Within r2SCAN meta-GGA, wurtzite AlN alloyed with Sr and Ge at 4.17% and 4.17% of the cation sites, respectively (zero pressure, one Al44Sr2Ge2N48 SQS) (remark: not checked against measurements) is found to have an a lattice parameter of 3.142 Å and a unit-cell dimension along the c axis of 5.036 Å.
beryllium-doped wurtzite ZnO (8.33% of cation sites) ((0001)-oriented film at -1% biaxial strain, single Zn44Be4O48 special quasirandom structure) was studied in r2SCAN+rVV10 (remark: not checked against measurements), where its a lattice parameter equals 3.146 Å and its unit-cell dimension along the c axis equals 5.174 Å.